DFT results

1. PtSnZr2Se4Te4 in Cm, #8: r²SCAN (remark: doubtful: it includes the strain energy of another functional's geometry) formation energy per atom -0.79 eV per atom
2. Sr2Ge3Al5 in P-4m2, #115: PET-MAD-S 1.6 (machine-learned potential) formation energy per atom -0.26 eV per atom
3. RhAu3Hf2 in P4mm, #99: AM05 (remark: doubtful: it includes the strain energy of another functional's geometry) formation energy per atom -0.69 eV per atom
4. RuMoVTa in F-43m, #216: r²SCAN formation energy per atom -0.32 eV per atom
5. Ru3NbTaTi in P3m1, #156: GGA-PBEsol formation energy per atom -0.40 eV per atom
6. Mg2Rb2H4ClF in I4/mmm, #139: SG4 formation energy per atom -0.90 eV per atom
7. In4AuNi in P4/mmm, #123: DFT-LDA (remark: doubtful: it includes the strain energy of another functional's geometry) formation energy per atom -0.23 eV per atom
8. W5S6Se4 in Cm, #8: HSE06+D3(BJ) (remark: doubtful: it includes the strain energy of another functional's geometry) formation energy per atom -0.84 eV per atom
9. Sc2Sr3O5S in P4/mmm, #123: GGA-PBEsol formation energy per atom -3.06 eV per atom
10. Nb2ZrN in P4/nmm, #129: DFT-LDA formation energy per atom -1.16 eV per atom
11. HfTaNbAl9 in Fmm2: GGA-PBEsol formation energy per atom -0.38 eV per atom
12. Co2Pt5Ni in I4/mmm, #139: HSE formation energy per atom -0.43 eV per atom
13. InTaTi2 in P4/mmm, #123: optB88-vdW (remark: doubtful: it includes the strain energy of another functional's geometry) formation energy per atom -0.12 eV per atom
14. Ti3Te in P63/mmc: DFT-LDA formation energy per atom -0.36 eV per atom
15. Ti3Cu in I4/mmm: optB88-vdW (remark: doubtful: it includes the strain energy of another functional's geometry) formation energy per atom -0.01 eV per atom
16. Au2PtMg3 in P4/mmm, #123: MACE-MPA-0 (machine-learned potential) formation energy per atom -0.68 eV per atom
17. NiAl4Si in P4/mmm: AM05 formation energy per atom -0.21 eV per atom
18. In2Al2PBi3 in P3m1, #156: GGA-PBEsol formation energy per atom 0.05 eV per atom
19. stannite ZnAg2GeS4: r²SCAN+D3(BJ)-ATM formation energy per atom -0.51 eV per atom; vs experiment: ZnAg2GeS4 (phase not stated): formation enthalpy -449.2 kJ/mol (298 K)
20. Ti3VAl2N2 in P3m1: DFT-LDA (remark: doubtful: it includes the strain energy of another functional's geometry) formation energy per atom -1.31 eV per atom
21. Ca2Tl3Al in Cm: MACE-MPA-0 (machine-learned potential) formation energy per atom -0.26 eV per atom
22. SnAu2Ag3 in C2, #5: AM05 formation energy per atom -0.08 eV per atom
23. NiSbTe in P3m1: optB88-vdW formation energy per atom -0.06 eV per atom
24. Ru4NbTaTi2 in P4/mmm, #123: MACE-MPA-0 (machine-learned potential) formation energy per atom -0.52 eV per atom
25. Ag2GaBSe3S in P1: HSE formation energy per atom -0.39 eV per atom
26. Re9CN2 in P-62m, #189: PET-OMAD-S (machine-learned potential) formation energy per atom -0.13 eV per atom
27. Ga2In2As3Sb in Cmm2, #35: GGA-PBEsol formation energy per atom -0.18 eV per atom
28. K2MgBrClI2 in Immm: r²SCAN+D4 formation energy per atom -1.93 eV per atom
29. Al3Co3VNb2Li3 in Imm2, #44: DFT-LDA formation energy per atom -0.37 eV per atom
30. AgYSe2 in P3m1, #156: GGA-PBEsol formation energy per atom -1.20 eV per atom
31. In4Co4BiSb3 in P-43m: AM05 formation energy per atom -0.02 eV per atom
32. ScMnPt2 in I4/mmm: AM05 (remark: doubtful: it includes the strain energy of another functional's geometry) formation energy per atom -0.73 eV per atom